| Formula | Space group | Theory | Result |
|---|---|---|---|
| In4Li2S5 | P-3m1, trigonal | r²SCAN+rVV10 | theoretical density 4.04 g/cc; ΔE vs. competing phases 72 meV per atom; cohesive energy per atom 3.53 eV/atom |
| BrCl2CsSr | I4/mcm, tetragonal | r²SCAN+rVV10 | theoretical density 3.44 g/cc; ΔE vs. competing phases 27 meV per atom; cohesive energy per atom 3.93 eV/atom |
| LiBS4 | C2/c | DFT (r2SCAN) | theoretical density 2.14 g/cc; ΔE vs. competing phases 82 meV per atom; cohesive energy per atom 3.81 eV/atom |
| AsHgK | P6_3/mmc, hexagonal | r²SCAN+rVV10 | theoretical density 6.01 g/cc; ΔE vs. competing phases -40 meV per atom; cohesive energy per atom 2.03 eV/atom; electronic density of states at the Fermi level N(EF) 0.03 per eV per atom |
| AgBa2I2O2 | I4/mmm, tetragonal | r²SCAN+rVV10 | theoretical density 6.07 g/cc; ΔE vs. competing phases 70 meV per atom; cohesive energy per atom 4.22 eV/atom; electronic density of states at the Fermi level N(EF) 0.13 per eV per atom |
| Cs2TeSeS | Cm | r²SCAN+rVV10 | theoretical density 4.62 g/cc; ΔE vs. competing phases 27 meV per atom; cohesive energy per atom 2.98 eV/atom |
| ScPd2Be3 | P6/mmm | DFT-PBEsol | theoretical density 6.11 g/cc; electronic density of states at the Fermi level N(EF) 0.59 per eV per atom |
| Bi4Hg3Li2Pb | P4/mmm, tetragonal | DFT (r2SCAN) | theoretical density 10.26 g/cc; ΔE vs. competing phases 63 meV per atom; cohesive energy per atom 1.76 eV/atom; electronic density of states at the Fermi level N(EF) 0.42 per eV per atom |
| Al5H2Si3Sr5 | R3m, rhombohedral | DFT-PBEsol | theoretical density 3.14 g/cc; electronic density of states at the Fermi level N(EF) 0.42 per eV per atom |
| Na2HfF6 | P21/c | DFT (r2SCAN) | theoretical density 4.73 g/cc; ΔE vs. competing phases 2 meV per atom; cohesive energy per atom 5.19 eV/atom |
| Cl3LiTe2 | C2/m, monoclinic | r²SCAN+D4 | theoretical density 3.49 g/cc; ΔE vs. competing phases 87 meV per atom |
| CdPb2Pd2Rh | Cmmm, orthorhombic | DFT (r2SCAN) | theoretical density 11.02 g/cc; ΔE vs. competing phases 59 meV per atom; cohesive energy per atom 3.63 eV/atom; electronic density of states at the Fermi level N(EF) 0.38 per eV per atom |